First-principles data

| compound | symmetry | case | method | remark | result |
|---|---|---|---|---|---|
| Ru4Ag2CuNi5 | Cm | - | GGA-PBEsol | - | mean bond length at the Cu site for 12-fold coordination 2.578 Å; mean bond length at the Ni site for 12-fold coordination 2.609 Å |
| hafnium tin telluride (Hf3SnTe4) | I4mm | - | HSE | - | computed Eg 0.3 eV |
| AlB2-type TiB2 | P6/mmm | (10-11) surface, 12.1 Å film | r²SCAN | - | D(E) averaged from about 0.2 eV below to about 0.2 eV above EF 0.235 states/eV per atom |
| Pd2Ag2Zn | I4/mmm | - | GGA-PBEsol | - | D(E) averaged from about 0.4 eV below to about 0.4 eV above EF 0.266 states/eV per atom; GH 48.59 GPa; Young's modulus (Voigt–Reuss–Hill average) 131.4 GPa; Poisson's ratio (Voigt–Reuss–Hill average) 0.352; longitudinal wave velocity of the polycrystalline aggregate 4.414 km/s; polycrystalline shear wave velocity 2.110 km/s |
| ZrRuFeSn | P-43m | - | r2SCAN+rVV10 | - | cell volume per atom 16 A^3/atom |
| intermetallic NbRu2NiAl2 | Amm2 | - | PET-OMat-S (machine-learned potential) | - | bulk modulus B0 195 GPa |
| titanium vanadium silicide (TiVSi4) | C2/m | neutral vacant Ti site (Va_Ti), supercell of 36 atoms | GGA-PBEsol | doubtful: it relaxed to a cell whose proportions differ from the given one's by over 8% | D(E) averaged from about 0.4 eV below to about 0.4 eV above EF 0.408 states/eV per atom |
| intermetallic Mg4RhGa | I4/mcm | - | optB88-vdW | - | D(E) averaged from about 0.4 eV below to about 0.4 eV above EF 0.373 states/eV per atom |
| orthorhombic lanthanum orthotantalate | - | Nb substituting for La (Nb_La), sublattice concentration 1/4 | GGA-PBEsol | doubtful: differences from other cells or methods may come from unequal k-meshes, smearings or other settings | largest atomic spin magnetic moment 0.599 Bohr magnetons |
| titanium tantalum aluminum carbide (Ti3Ta2Al2C3) | R3m | - | HSE | - | D(E) averaged from about 0.4 eV below to about 0.4 eV above EF 0.253 states/eV per atom |
| Cd3Zn2STe4 | P1 | - | DFT-LDA | - | computed Eg 0.7 eV |
| (11-20)-oriented intermetallic BaCuBi surface | P-6m2 | film thickness 4.6 Å | r²SCAN | - | average nearest-neighbor distance ⟨dNN⟩ 2.774 Å; film thickness (nucleus to nucleus) 2.685 Å; shortest interatomic distance 2.548 Å |
| strontium silver silicide (SrAgSi) | P63/mmc | Ca substituting for Sr (Ca_Sr), sublattice concentration 1/8 | r2SCAN+SOC | - | D(E) averaged from about 0.4 eV below to about 0.4 eV above EF 0.671 states/eV per atom |
| (001)-oriented intermetallic Co6Cu surface | C2/m | film thickness 14.7 Å | HSE | - | D(E) averaged from about 0.2 eV below to about 0.2 eV above EF 0.263 states/eV per atom; spin polarisation in the vicinity of the Fermi level -20.42 %; largest atomic spin magnetic moment 2.187 Bohr magnetons |
| vanadium platinum selenide (VPtSe4) | - | P substituting for Se (P_Se) (site 3 of 4) in a sheet, 3.12% P doping | GGA-PBEsol | doubtful | vacuum work function 4.7 eV |
| Mn2Pt10AsP | I4/mmm | - | BEEF-vdW | - | D(E) averaged from about 0.4 eV below to about 0.4 eV above EF 0.453 states/eV per atom; spin polarisation in the vicinity of the Fermi level 32.58 %; largest atomic spin magnetic moment 3.930 Bohr magnetons |
| (001)-oriented CuRb2Cl2Br2 surface | Cmce | film thickness 3.6 Å | r²SCAN | - | average nearest-neighbor distance ⟨dNN⟩ 2.581 Å; film thickness (nucleus to nucleus) 2.448 Å; shortest interatomic distance 2.237 Å |
| indium bismuth telluride (In5Bi2Te) | Fmm2 | neutral Bi-on-Te antisite (Bi_Te), 32-atom supercell, referenced to the pure elements | GGA-PBEsol | - | E_f 0.5 eV |
| thallium chromium fluoride (Tl2CrF6) | P-3m1 | (10-11) surface plane, film thickness 10.4 Å | HISS | - | largest atomic spin magnetic moment 1.756 Bohr magnetons |
| (100)-oriented Eu2CN2Cl2 surface | C2/m | film thickness 4.7 Å | HSE | - | ionization potential (IP) 4.0 eV |
| BiSc4AsSe2 | P2/m | neutral vacant Se site (Va_Se) (site 2 of 2), supercell of 32 atoms | GGA-PBEsol | - | D(E) averaged from about 0.4 eV below to about 0.4 eV above EF 0.485 states/eV per atom |
| La4P3F | Cmmm | O substituting for P (O_P) (site 1 of 2), sublattice concentration 1/12 | HSE | - | D(E) averaged from about 0.4 eV below to about 0.4 eV above EF 0.350 states/eV per atom |
| Ga2S2Te | Cc | - | PET-OMAD-S+D3(BJ) (machine-learned potential) | without LO-TO splitting | highest phonon wavenumber at q = 0 (without LO–TO splitting) 378 cm-1 |
| intermetallic Ca2Ag3AlSn4 | C222 | - | r²SCAN | - | lattice constant a 6.245 Å; lattice parameter b 6.281 Å; lattice parameter c 12.33 Å |
| L21 SnCuRh2 | - | Pt substituting for Rh (Pt_Rh), sublattice concentration 1/16 | r2SCAN+SOC | - | substitutional energy 0.0 eV |
| intermetallic Ba3In2Bi4 | - | (010) thin film, thickness ≈ 7 Å, indices referred to the ordered cell, Al substituted for the outermost In | HSE12s | - | ionization potential (IP) 3.3 eV |
| Ba3Al2Sn2 | - | (100) film, about 11 Å thick | rev-vdW-DF2 | - | D(E) averaged from about 0.2 eV below to about 0.2 eV above EF 0.939 states/eV per atom |
| NaSr2Ta3O9 | P-3m1 | neutral Sr-on-Ta antisite (site 1 of 2), 45-atom cell, from the pure elements | MS0 | doubtful: it includes the strain energy of another functional's geometry | E_f 0.4 eV |
| (100)-oriented Cd5S3SeTe surface | Imm2 | film thickness 8.5 Å | HSE | - | γ_surf 0.3 J m-2 |
| G-phase Al12Mn | - | Sn substituting for Al (Sn_Al), sublattice concentration 1/24 | HSE | - | D(E) averaged from about 0.4 eV below to about 0.4 eV above EF 0.235 states/eV per atom |
| yttrium scandium telluride (Y2ScTe2) | P4/mbm | - | GGA-PBEsol | - | elastic stiffness constant C33 120.3 GPa; elastic stiffness constant C44 52.15 GPa; Poisson's ratio (Voigt–Reuss–Hill average) 0.294; longitudinal wave velocity of the polycrystalline aggregate 4.385 km/s; polycrystalline shear wave velocity 2.369 km/s; elastic-constant Debye temperature TD 267.5 K |
| HfPd3Te7Se | P3m1 | Ni substituting for Pd (site 3 of 3), 1 in 9 | rVV10 | - | substitutional energy 0.3 eV |